{"compound": "C2INO", "space_group": "P-1", "system": "pressurized to 8 GPa", "method": "HSE06+D3", "theoretical VBM–CBM gap [eV]": 1.75}